crystal	case	theory	remark	result
the reaction CH3CH2C* → CH3CHC* + H* on Ir(211)	-	optB88-vdW//rev-vdW-DF2	not checked against measurements	ΔEr (each adsorbed species calculated separately) -0.18 eV
substrate-free Hf0.5Zr0.5O2 film with a thickness of 8 cation layers, cut parallel to the (110) plane of the polar Pca21 crystal	-1.5% in-plane biaxial strain, no adsorbates, polar axis along [001], Hf and Zr on alternating planes	r2SCAN+rVV10	not checked against measurements	mean Bader charge of the cations in cation layer 1, counted inward from the surface and averaged over the two faces 2.58 e; mean Bader charge of the cations in cation layer 2, counted inward from the surface and averaged over the two faces 2.65 e; mean Bader charge of the cations in cation layer 3, counted inward from the surface and averaged over the two faces 2.67 e; mean Bader charge of the cations in cation layer 4, counted inward from the surface and averaged over the two faces 2.67 e
shorted MIM capacitor with a wurtzite AlN(0001) dielectric and Ir(001) electrodes	tFE = 8 cation layers, Ir (FCC) strained to match the FE, single domain, abrupt metal/FE interfaces	PBEsol on r2SCAN+rVV10 geometries	not checked against measurements	out-of-plane electric field E_film (negative if opposed to the polarization P) 2.9 MV/cm
bare C54-TiSi2(001)	F atom (bonded to Mo, and to 2 Ti of the surface) of intact adsorbed MoF6, coverage 0.64 per nm²	r2SCAN+rVV10	the thin slab distorts; the surface is metastable, as it has a lower form; partly dissociated, with a bond stretched by over 18%; at best metastable, as a reacted form is lower; a bond of the surface opens	r(F-Mo) 2.13 Å; closest F–Ti contact distance to the surface 2.03 Å; longest F–Ti bond length to the surface 2.09 Å; height relative to the topmost heavy atom of the surface before adsorption -0.2 Å
amorphous In-Ga-Zn oxide (In:Ga:Zn = 5:1:6)	In atom (bonded to 6 O; 3.56 Å from the defect) at an O vacancy holding two H (charge 0; as two H on metals; the missing O was bonded to 1 In and 3 Zn; nearest metals Zn at 1.9 Å, Zn at 1.9 Å, In at 2.1 Å, Zn at 2.2 Å and In at 3.6 Å)	r²SCAN	such values missed their lab check, which had only other elements; a learned potential made the glass; the sign means little, as η is near 1	quadrupole coupling constant C_Q of ¹¹⁵In -169 MHz; asymmetry parameter η of the electric field gradient tensor 1
monoclinic hafnia	B-on-Hf substitution, q = -1, B displaced from the lattice site on relaxation, similar to a vacancy–interstitial complex	r²SCAN	-	d(B–O) for the nearest O atom among the neighbours of B and of its original site 1.37 Å; B–O bond-stretching force constant (closest O atom among the neighbours of B and of its original site) 25.0 eV/Å²; d(B–O) for the 2nd closest O neighboring B or its starting site 1.38 Å; B–O stretching force constant for the 2nd nearest O atom among the neighbors of B and of its initial site 22.1 eV/Å²; interatomic distance from B to its 3rd nearest O among the neighbours of B and of its original site 1.40 Å; B–O bond-stretching force constant (3rd closest O atom among the neighbours of B and of its original site) 19.1 eV/Å²
bare NiAl (110) substrate	Al atom (bonded to 2 C and Cl, and to Ni of the surface) of intact adsorbed AlMe2Cl, areal coverage of 1.08 per square nanometer	r2SCAN+rVV10	-	shortest Al–C bond length 1.96 Å; length of the longest aluminum–carbon bond 1.98 Å; r(Al-Cl) 2.36 Å; aluminum–nickel bond distance to the surface 2.49 Å; height relative to the topmost heavy atom of the surface before adsorption 2.3 Å
oxygen interstitial in an amorphous Al2O3 capacitor stack with Mo(110) electrodes	2.1 Å from the outermost electrode layer at interface 1, areal density 8.9×10¹³ cm⁻²	HSE06	one site in one model; not checked against measurements	formation energy at the metal gate Fermi level, chemical potential from O2 molecules -4.15 eV
TiO2(110) (rutile, initially clean) following 1:2 O-to-Br exchange of 2.6 O/nm²	removal of one surface atom as TiBr4(g), A = 1.15 nm² per surface cell	HSE06//r2SCAN+rVV10	not checked against measurements; a rebuilt layer, which a real surface needn't reach; an upper bound; sensitive to the slab's thickness	energy of removal at the most favourable site found, using surface ligands where any are needed 2.47 eV
amorphous InGaZnO4 (cooled at 270 K/ps)	O atom (bonded to 1 In, 1 Ga and 1 Zn; 1.98 Å from the defect) at interstitial H (charge +1; as a hydroxyl; nearest metals Zn at 2.3 Å, In at 2.5 Å, Zn at 2.8 Å, In at 2.9 Å and Zn at 3.1 Å)	LAK on r2SCAN geometries	such values missed their lab check; a learned potential made the glass	¹⁷O quadrupole coupling constant (C_Q) 4.50 MHz
gaseous Sc(OMe)3	name: trimethoxoscandium	binary-encounter-Bethe (BEB) theory on Hartree-Fock orbitals with an ωB97M-V threshold	not checked against measurements; Hartree-Fock's electronic state may differ from DFT's	total EI cross section (70 eV) 16.2 Å²; total EI cross section (100 eV) 16.3 Å²; total EI cross section (200 eV) 13.5 Å²; total EI cross section (500 eV) 8.22 Å²; total EI cross section (1000 eV) 5.05 Å²
clean GaN (10-10) facet	reaction SiH4(g) → SiH3* + H* (dissociative adsorption; SiH3 goes to the N atom and H to the Ga atom) at two bonded surface atoms (bare Ga and bare N), lateral cell area of 1.32 nm²	r2SCAN+rVV10	this method missed its lab check on barriers	activation energy from the adsorbed state 0.19 eV; apparent barrier referenced to separated reactants -0.29 eV; activation energy for the back reaction 2.24 eV; overall reaction barrier, maximum energy rise from any state to a subsequent state 0.19 eV
clean Mo(110) compared with amorphous HfO2 with an OH density of 6.7 nm⁻²	initial uptake of MoCl5 after the inhibitor butanal (100 Pa; a layer with a one-molecule gap in each cell wherever it stays), 10 Pa precursor partial pressure	transition-state theory on optB88-vdW//r2SCAN+rVV10 (no better than guessing on published processes)	r2SCAN+rVV10 missed its lab check on sticking probabilities; first steps on ideal surfaces, not a film's selectivity; one patch of a glass that a learned potential made; the limits are for a further step that takes 1 s or no time; this approach missed its lab check on selectivity; uptake on HfO2 is rough; uptake on Mo(110) is rough	minimum log10 ratio of the uptake rate on Mo(110) to that on HfO2 at 250 °C -2.9; minimum log10 ratio of the uptake rate on Mo(110) to that on HfO2 at 400 °C -4.1; minimum log10 ratio of the uptake rate on Mo(110) to that on HfO2 at 550 °C -5.4; upper bound of log_10(r_Mo(110)/r_HfO2), r = uptake rate, at 250 °C 0.0; upper bound of log_10(r_Mo(110)/r_HfO2), r = uptake rate, at 400 °C 0.0; upper bound of log_10(r_Mo(110)/r_HfO2), r = uptake rate, at 550 °C 0.0
dissociation of Ta(CH3CH(CH2)CH3)Br4* into Ta(CH3C(CH2)CH3)Br4* and H* on Al-terminated Al3Ta(110)	-	r2SCAN+rVV10//rev-vdW-DF2	this method puts whole depositions too far uphill	ΔEr (each adsorbed species calculated separately) 0.66 eV
dissociation of adsorbed CH3NCH2 into adsorbed CH3NCH and an adsorbed H atom on Si-terminated MnP-type RhSi(011) (axes b < a < c)	-	harmonic transition-state theory on optB88-vdW//rev-vdW-DF2	the same calculation in rev-vdW-DF2 missed its lab check on barriers	log10 k_fwd (s⁻¹) at 200 °C 6.2; log10 k_fwd (s⁻¹) at 300 °C 7.2; log10 k_fwd (s⁻¹) at 400 °C 7.9; log10 of the site-normalized backward rate constant in s⁻¹ at unit coverages, 300 °C 6.8; log10 of the fraction of gas-phase collisions with the surface that lead to reaction at 300 °C 0.0
cleavage of the Si–N bond of the silicon nitride cluster model Si(OH)2F-NHSiH3 by H3PO4 in aqueous solution	extra explicit waters: 3, etchant: 1 M, mechanism: associative	LC-ωPBE-D3(BJ)/SMD//B3LYP-D4	this method missed its lab check	ΔG of the reactant complex vs. separated reactants (25 °C) 14.8 kJ/mol; ΔG_TS1 relative to the sum of the isolated reactants (Si–O bond making, T = 25 °C) 30.9 kJ/mol; relative free energy ΔG of the adduct IM1 at 25 °C (separated reactants taken as zero) 17.8 kJ/mol; ΔG(separated reactants → TS2) at 25 °C (H transfer) 27.0 kJ/mol; Gibbs free energy of the second intermediate (adduct) relative to the separated reactants at 25 °C -2.7 kJ/mol; Gibbs free energy of TS3 (Si-N bond cleavage) relative to the separated reactants at 25 °C 21.8 kJ/mol